Crystal	Space group	Case	Functional	Remark	Result	lab value
SiGe	Pmma	-2.4% uniaxial strain along [001], other dimensions held	PET-MAD-S 1.6 (machine-learned potential)	-	lowest ω$_{opt}$(Γ) (< 0 if imaginary) 107.1 cm^-1	-
rocksalt VN	-	-	DFT-PBE	-	DOS near E$_{F}$ (about ±0.2 eV) 0.866 states/eV per atom; ⟨v$_{F}$⟩ 4.338 10⁵ m/s	-
HfO2	Pca21	-0.8% uniaxial strain along [010]	DFT-PBEsol	-	ε$_{s}$ 21	HfO2 (orthorhombic ferroelectric, Pca21): static permittivity = 30 (approximate value, polycrystalline film)
MnFePtNi	Pmm2	+1% biaxial strain in the (010) plane	DFT-PBE	doubtful	unit-cell parameter a 2.753 Å; b-axis lattice constant 3.546 Å; c-axis lattice parameter 5.450 Å; ρ$_{calc}$ 11.38 g/cc; average nearest-neighbor distance ⟨d$_{NN}$⟩ 2.604 Å; min. Ni–1NN distance 2.578 Å	-
MgZnW2O8	P2	+3% biaxial strain in the (001) plane, other dimensions held	DFT-PBE	-	electron effective mass m* 1.53 m0	-
In$_{3}$GaAs$_{2}$Sb$_{2}$	P$\bar{4}$m2	-	PBEsol+D3	without LO-TO splitting	highest optical phonon frequency at Γ 223 cm^-1	-
MnSnN$_{2}$	P3m1	-1.5% biaxial strain in the (0001) plane	rev-vdW-DF2	-	lattice strain Δd/d$_{0}$ of the (0001) planes 0.402 %	-
Al$_{2}$SeS	P$\bar{6}$m2	+1.5% biaxial strain in the (0001) plane	PBE+D3(BJ)	-	unit-cell parameter a 3.691 Å; c-axis lattice parameter 15.86 Å; ρ$_{calc}$ 2.930 g/cc; average nearest-neighbor distance ⟨d$_{NN}$⟩ 2.397 Å; min. S–1NN distance 2.353 Å; largest S–ligand distance in the first coordination shell 2.353 Å	-